Calculated properties

B1 MgS, +1.5% uniaxial strain along [110] by GW (G₀W₀@PBEsol) => computed smallest direct gap 5.003 eV